Computed values

Formula, Symmetry, System, Theory, Result
Al2Co6Mg3Si, "Immm, No. 71", at 4.5 gigapascals, PET-OMat-S (machine-learned potential), average volume per atom 11.8 Å³ per atom
tetragonal perovskite KNbO3, -, (110)-plane biaxial strain: +2%, DD-RSH-CAM, computed bandgap energy 3.80 eV